Simulation summary

In2Al2BP5 (Cm) was studied in GW (G0W0@r²SCAN), where its calculated electronic band gap equals 1.5 eV.
Nb2Ni2Zn3 (C2/m) (uniaxial strain ∥ [010]: +2%) was studied in r²SCAN, where its cell volume per atom equals 14 Å3/atom.
Sc2Rh4PbAl (P4/mmm) was studied in GGA-PBEsol, where its cell volume per atom equals 16 Å3/atom.
Hf2ReRh (P4/mmm) was studied in PET-OMat-S (machine-learned potential), where its G_VRH equals 84.10 GPa, its VRH Young's modulus equals 219.8 GPa, its elastic stiffness constant C11 equals 309.4 GPa, its elastic stiffness constant C12 equals 147.6 GPa, its elastic stiffness constant C13 equals 116.4 GPa and its elastic stiffness constant C33 equals 324.5 GPa.
copper(II) sulfide (P63/mmc) was studied in RPA@r²SCAN, where its ΔHf equals -0.2 eV/atom. Measurements on CuS (covellite, P63/mmc) find a formation enthalpy of -53.1 kJ/mol (298.15 K).
MgLaIrGe2 (I-4m2) was studied in BLYP, where its density of states N(E) averaged over approximately EF ± 0.2 eV equals 0.515 states/eV per atom.
Within PBEsol+DMFT, rhodium dioxide (R-3m) (at the lattice parameters of CoO2) is found to have a maximum long-time d-shell magnetic moment in the paramagnetic phase of 0.318 Bohr magnetons, an instantaneous d-shell moment (maximum over sites) of 1.350 Bohr magnetons and a mass enhancement m*/m of 1.304.
Within MACE-MPA-0 (machine-learned potential), NiH3 (Pm-3m) is found to have a polycrystalline longitudinal sound velocity of 7.549 km s⁻¹, an isotropic aggregate VS of 4.024 km s⁻¹ and a θD^el of 802.0 K.
Within PET-OMat-S (machine-learned potential), Ru4Pt2NiAl7 (C2/m) is found to have a bulk modulus K of 191 GPa.
ordered Sn1.5Si1.5P4 (Pm) was studied in LAK, where its calculated electronic band gap equals 0.0 eV.
C8H6Cl4 (P-1) (at the lattice parameters of C8H6Br4) was studied in r²SCAN+D4, where its calculated min. direct gap equals 3.696 eV.
CdSc2Zr (P4/mmm) (+2.25% biaxial strain parallel to (001)) was studied in WC, where its density of states N(E) averaged over approximately EF ± 0.2 eV equals 1.032 states/eV per atom and its Fermi-surface average of vF equals 2.353 10⁵ m/s.